## interstitial H at the Σ7 (321)[-111] symmetric tilt grain boundary in CsCl-type NiAl, minimum-energy interstitial configuration, one solute per 0.92 nm²
r2SCAN results
remark: not checked against measurements
segregation energy from an interstitial site in bulk NiAl (negative if bound): -0.54 eV

## OH-terminated α-Al₂O₃(1-102) with terminal and bridging OH densities of 4.1 and 4.1 nm⁻², respectively, surface O atom (bonded to 3 Al, and to Hf of the adsorbate; 1.3 Å below the adsorbate-free surface's top heavy atom) beside the adsorbed product of the step O-H* + HfCl4 → O-HfCl3* + HCl, adsorbate coverage of 0.82 per nm²
HSE06 ΔSCF on r2SCAN+rVV10 geometries results
remark: its lab check passed, but had no case like this; the product may have lower forms
core-level O 1s binding energy (from the vacuum level of the adsorbate-free surface, calibrated to one measured line): 535.95 eV
core-level O 1s binding-energy shift (relative to the substrate's own line): 0.19 eV

## protolysis reaction MoF₆(g) + HN(CH₃)₂(g) → Mo(N(CH₃)₂)F₅(g) + HF(g)
ωB97X-D3(BJ) results
Mo-N distance (new bond in the first product): 1.89 Å
Mo-N Mayer bond order (new bond in the first product): 1.25
Hirshfeld charge on the Mo in the first product: 1.03 e
H-F distance (new bond in the second product): 0.93 Å
H-F Mayer bond order (new bond in the second product): 0.97

## perovskite SrTiO3 with 6 La for Sr and 6 Al for Ti in 8 formula units, one quasi-random cell, stress-free, space group Ama2, pseudocubic axes a ≤ b ≤ c, single domain at 0 K and fixed strain
r2SCAN+rVV10 with PBEsol's Born charges and ε∞ results
remark: this method missed its lab check; omits the quantum motion that keeps real SrTiO3 non-polar
lowest principal static permittivity: 28.2
middle principal static permittivity: 28.7
highest principal static permittivity: 34.4

## polar o-ZrO₂ co-doped on the cation sublattice with Sc (12.5%) and Nb (12.5%), fully relaxed, single Zr₂₄Sc₄Nb₄O₆₄ SQS
PBEsol results
mean static permittivity (at fixed strain): 28.0
static permittivity along the long axis a (at fixed strain): 24.2
static permittivity along b (at fixed strain): 30.6
static permittivity along the polar axis c (at fixed strain): 29.3

## adsorbate-free Ru(0001), reaction SiCl4 → SiCl3* + Cl* (dissociative adsorption), 1.01 nm² supercell
r2SCAN+rVV10 results
zero-point correction to the activation barrier (from the adsorbed state): -0.02 eV
zero-point correction to the transition-state energy (relative to the separated reactants): -0.01 eV
zero-point correction to the adsorption energy before reaction: 0.01 eV

## absorbed moisture (a single H2O, molecular or as two -OH groups) in amorphous indium-gallium-zinc oxide with a metal atom ratio of 2:1:1, at a site beside a void where it rests at charge 0 as a whole molecule, with O bonded to Zn at 2.11 Å
HSE06 (relaxed in HSE06) results
remark: a learned potential made the glass; not checked against measurements, and a related check on crystals missed; one site in one model
energy as two hydroxyls less that as the whole molecule: 0.02 eV

## gaseous B(CF3)Cl, name: chloro(trifluoromethyl)boron
ωB97M-V//ωB97X-D3(BJ) results
remark: not checked against measurements; a ground state's spin is unsure
adiabatic electron affinity: 1.62 eV

## added Na atom in a-TiO₂, EF − E_VBM = Eg/2
DD-PBE0 on r2SCAN geometries results
remark: not checked against measurements; a learned potential made the glass
most stable charge state: 1 e

## second transition state in the aqueous cleavage of the Si-N bond of Si(NH2)3-N(CH3)SiH3 (a cluster model of SiCN) by acid hydrolysis with H3O⁺, 3 further explicit waters, etchant at 1 mol/L, associative path; at this point: H transfer
B3LYP-D4/C-PCM results
Si-N distance (bond to the leaving group): 1.779 Å
magnitude of the imaginary frequency: 389 cm-1

## C (Fd-3m), Ge on C's site, neutral, 1e20 defects/cm³
HSE06 (partly with r2SCAN force constants) + T-matrix and Boltzmann transport results
remark: the same calculation in r2SCAN missed its lab check
lattice thermal conductivity at 300 K (with only the defect's mass change): 663 W/(m K)
lattice thermal conductivity at 300 K (with only the defect's force-constant change): 1330 W/(m K)

## a-InGaO (In:Ga = 1:1), O atom (bonded to 3 In at 2.05 to 2.09 Å), pristine, quenched model 4
r2SCAN results
remark: such values missed their lab check; a learned potential made the glass
quadrupole coupling C_Q of ¹⁷O: 4.36 MHz
field-gradient asymmetry η: 0.30

## Ir (fcc) sigma-3 (111)[1-10] symmetric tilt grain boundary containing N, Ir-site substitution, d = 1.9 Å from the GB plane, GB area per solute 0.77 nm²
r2SCAN results
remark: this method missed its lab check; the solute relaxes over 1 Å off that site
segregation energy from an interstitial site in bulk Ir (negative if bound): 0.79 eV

## 1T-HfS2 (P-3m1), interstitial B
r2SCAN+rVV10 with HSE06 band edges + a hydrogenic model with r2SCAN's band mass results
remark: a lower state may be missing
transition level above valence band (+2/+1): 1.76 eV
transition level below conduction band (+2/+1): 0.10 eV
transition level above valence band (+1/0): 1.83 eV
transition level below conduction band (+1/0): 0.02 eV

## gaseous WH2Cp2, at 10 Pa with 100 Pa N₂ as the bath gas
unimolecular rate theory on r2SCAN-D4//PBE0-D3(BJ) results
remark: the same calculation in ωB97M-V missed its lab check on main-group rates; the fastest channel needs a change of spin, so may be far slower
log10 of an upper bound on the total one-step unimolecular decomposition rate in s⁻¹ (100 °C): -5.8
log10 of an upper bound on the total one-step unimolecular decomposition rate in s⁻¹ (200 °C): -0.6
log10 of an upper bound on the total one-step unimolecular decomposition rate in s⁻¹ (300 °C): 2.7
log10 of an upper bound on the total one-step unimolecular decomposition rate in s⁻¹ (400 °C): 4.9
temperature at which an upper bound on the total one-step unimolecular decomposition rate reaches 0.01 s⁻¹: 170 °C

## BN (F-43m), La on B's site, neutral
r2SCAN results
on-site force constant of La (in any direction): 38.7 eV/Å²